DFT results

vdW-DF3-opt1 run on rhombohedral Rb2ScGaBr6 (R-3) (remark: doubtful) finished: hole conductivity effective mass (directional harmonic mean) = 0.819 m₀
DFT-PBEsol run on rhombohedral B5P2AsSb2 (R3m) (remark: doubtful: the gap is so narrow that the bands may be inverted) finished: hole conductivity effective mass (directional harmonic mean) = 0.254 m₀